Calculated properties

transition-state theory on optB88-vdW//r2SCAN+rVV10 run on bare Co(0001), reaction [C2H3O2]* + Ru(EtCp)2 → EtCp* + [C2H3O2]Ru(EtCp)* (Ru(EtCp)2 = bis(ethylcyclopentadienyl)ruthenium) at a full inhibitor layer of acetic acid (bound by AcOH → C2H3O2* + ½ H2; 6.8 per nm²), 1.47 nm² cell, gas at 10 Pa (remark: not checked against measurements; a surface atom is drawn up, over an unknown barrier; from a constrained structure, not a true saddle; the final products' energy is unknown; with estimated vibrations) finished: log₁₀ of the net reaction rate per surface site (s⁻¹) at 150 °C, side reactions ignored = -64.2, log₁₀ of the net reaction rate per surface site (s⁻¹) at 250 °C, side reactions ignored = -52.2, log₁₀ of the net reaction rate per surface site (s⁻¹) at 350 °C, side reactions ignored = -44.0
PBEsol on r2SCAN geometries run on an extra Ga atom in hydrogenated amorphous carbon (a-C:H) with 36% H, Fermi level at mid-gap (remark: not checked against measurements; the glass is a bond-switching model; no lower charge was tried; charge or spin leaves the guest in some cells) finished: energetically favoured charge state = 0.00 e
LC-ωPBE-D3(BJ)/SMD//B3LYP-D4 run on the aqueous reaction S(O)2(OH)(OOH) + Ge(OH)2(SiH3)2 → H2SO4 + Ge(OH)2(SiH3)(OSiH3), undissociated molecules at 1 mol/L in pure water, no explicit solvent (remark: checked against only a few measurements) finished: reaction free energy at 25 °C = -475.3 kJ mol⁻¹
HSE06-D3//r2SCAN+rVV10 run on freestanding MoS₂ monolayer with adsorbed NH, molecular adsorption, coverage 0.72 nm⁻² (remark: not checked against measurements) finished: energy of adsorption, negative when adsorption is favorable = -1.78 eV
LDA on rescaled PBEsol geometries run on MoSi₂, [11̄1]-oriented step edge on the (110) face, C11b structure, unreconstructed, one layer high, from the vicinal (2 1 -1) surface with terraces 5.9 Å wide, second lowest-energy edge termination in PBEsol at midway chemical potentials, whose least coordinated atom is Si with 5 neighbours, with 1 more Si atom per period than the crystal and its terraces would have (remark: the same calculation in r2SCAN+rVV10 missed its lab check) finished: step energy per repeat unit at the midpoint of the pure-element chemical potential limits = 830 meV, step formation energy β per unit length (chemical potentials halfway between the elemental limits) = 184.6 meV/Å, step energy per repeat unit under Mo-rich conditions (Δμ_Mo = 0 relative to elemental Mo) = 1266 meV, step energy per repeat unit under Si-rich conditions (Δμ_Si = 0 relative to elemental Si) = 394 meV
PBEsol run on perovskite SrHfO3 with 1 Al for Hf and 1 interstitial H in 8 formula units, lowest arrangement found, stress-free, space group P1, pseudocubic axes a ≤ b ≤ c (remark: the same calculation in r2SCAN+rVV10 missed its lab check; the cell is polar, so this may be a frozen ferroelectric's response) finished: soft-mode wavenumber along a = 61 cm⁻¹, soft-mode frequency ω_s in the b direction = 61 cm⁻¹, soft-mode frequency ω_s in the c direction = 61 cm⁻¹, fractional soft-mode contribution to ε_ion along a = 0.11, fraction of the b-axis ionic permittivity due to the soft mode = 0.18, soft-mode fraction of the ionic dielectric tensor component ε_ion,cc = 0.16
RPBE//r2SCAN+rVV10 run on clean (001) surface of C54-type TiSi₂, reaction Hacac → acac* + H* (by O-H scission; Hacac = acetylacetone (enol)), 1.57 nm² supercell (remark: r2SCAN+rVV10 missed its lab check on barriers; its electronic state is in doubt; other bonds change too; the slab has a lower form) finished: activation energy E_a referenced to the adsorbed state = 0.94 eV, E_TS − E(separated reactants) = 0.19 eV
scalar-relativistic PBE0 run on free pair of neutral aluminum and bismuth atoms, pair energy minus the sum of the isolated-atom energies, lowest state found (remark: not checked against measurements) finished: two-body interaction energy at 0.6 Å separation = 915.7 eV, two-body interaction energy at 0.7 Å separation = 555.9 eV, two-body interaction energy at 0.8 Å separation = 345.3 eV, two-body interaction energy at 0.9 Å separation = 215.4 eV
r2SCAN run on the fcc Rh(111) / 7 atomic planes of N-terminated rock-salt TiN(111) / fcc Rh(111) junction, listed from the bottom up, matched at 9:7:9 surface cells, strained by up to 1.2%, each crystal's close-packed rows turned from the last one's by 19° then 19°, the two leads twinned (remark: an idealized interface) finished: d_int (TiN to upper Rh) = 1.88 Å, d_min(N-Rh) between the TiN and the top Rh = 1.98 Å, d_min(Ti-Rh) between the TiN and the top Rh = 2.92 Å
LAK on r2SCAN geometries run on amorphous Ga-Zn oxide (Ga:Zn = 2:1), Ga atom (neighbours O at 1.84, 1.87 and 1.88 Å; nearest metal Zn at 2.80 Å; 2.07 Å from the defect) with the most spin in its sphere at an O vacancy (charge +1; the missing O was bonded to 2 Ga and 1 Zn; nearest metals Zn at 1.9 Å, Ga at 2.1 Å, Ga at 2.3 Å, Ga at 3.5 Å and Zn at 3.8 Å) (remark: not checked against measurements; a learned potential made the glass; the isotropic part lacks core polarization; this form is never the stable one in HSE06) finished: A_iso(⁶⁹Ga) = 1524 MHz, principal ⁶⁹Ga hyperfine coupling constant of smallest magnitude = 1452 MHz, ⁶⁹Ga hyperfine coupling A_yy (intermediate-magnitude principal value) = 1453 MHz, largest-magnitude ⁶⁹Ga A-tensor principal component = 1666 MHz
ωB97M-V//ωB97X-D3(BJ) run on gaseous SF3Cl, name: chlorotrifluorosulfur finished: F 2p contribution to the orbital from which the electron is removed in vertical ionisation = 46 %, S 3p contribution to the orbital from which the electron is removed in vertical ionisation = 22 %, S 3s contribution to the orbital from which the electron is removed in vertical ionisation = 16 %, Cl 3p contribution to the orbital from which the electron is removed in vertical ionisation = 13 %, root-mean-square radius of the orbital emptied on vertical ionisation = 1.7 Å
HSE06 on r2SCAN geometries run on amorphous indium gallium oxide with an atomic In:Ga ratio of 1:2, O atom (bonded to 2 In and 1 Ga; 3.95 Å from the defect) at interstitial H (charge +1; as a hydroxyl; nearest metals Ga at 2.3 Å, In at 2.5 Å, In at 2.5 Å, Ga at 2.7 Å and Ga at 2.9 Å) (remark: such values missed their lab check; a learned potential made the glass) finished: ¹⁷O quadrupolar coupling constant C_Q = 3.46 MHz